formula  symmetry  case  functional  remark  result  measured
dicobalt triselenide  Pbcn, #60  -  r2SCAN+rVV10  -  calculated density 7.44 g/cm³; signed distance to the hull of all other phases (positive above) 44 meV/atom; E_coh per atom 3.92 eV per atom; Fermi-level density of states 0.17 per eV per atom  -
MnZn2P2  P-3m1, #164  -  DFT (r2SCAN)  -  compression modulus 82 GPa  -
Ni2Pt9CuZn3Al  Pmmm, #47  -  DFT (r2SCAN)  -  mean atomic volume 14.0 Å^3/atom  -
BaLaBiBeS5  P212121, #19  (1 1 0) slab  r2SCAN+rVV10  -  surface energy σ 0.70 J/m2  -
Fe5Pd  Cmmm, #65  -  DFT (r2SCAN)  -  average formation energy E_f for a vacancy set 1.41 eV  -
Cd3Te2S  P3m1, #156  (11-20) slab  DFT (r2SCAN)  -  surface energy σ 0.24 J/m2  -
PbCu16Al16Te15S16  P1, #1  -  B3LYP  -  mean atomic volume 24.0 Å^3/atom  -
Hf4MoC5  C2/m, #12  -  DFT (r2SCAN)  -  formation energy -0.85 eV per atom  -
Sr2IrTaO6  P21/c, #14  (0 1 1) slab  DFT (r2SCAN)  may be polar  surface energy σ 1.63 J/m2  -
Mg7Cd7Zn13SnTe28  C2  -  HSEsol  -  mean atomic volume 31.1 Å^3/atom  -
dysprosium sesquioxide  P3m1, #156  -  DFT (r2SCAN)  -  modulus of rigidity (G) 45 GPa; modulus of elasticity 122 GPa  Dy2O3 (Ia-3): Young's modulus 160 GPa (ceramic); Dy2O3 (Mn2O3 type, Ia-3): shear modulus 64.4 GPa (polycrystal, 298 K, resonance)
TaMnGa4Al2  P4/mmm, #123  -  DFT (r2SCAN)  -  modulus of rigidity (G) 69 GPa; modulus of elasticity 170 GPa  -
BaLuYSn2Se  Pmmn, #59  -  DFT (LDA)  -  formation energy -1.17 eV per atom  -
NiRhGa2  Fm-3m, #225  -  DFT (r2SCAN)  -  calculated VBM–CBM gap 0.00 eV  -
LaYI2Cl4  R32, #155  -  hybrid DFT (HSE06)  -  calculated VBM–CBM gap 4.69 eV  -
CsKMg2F6  Cmcm, #63  -  r2SCAN+rVV10  -  magnetic moment 0.00 μB/atom  -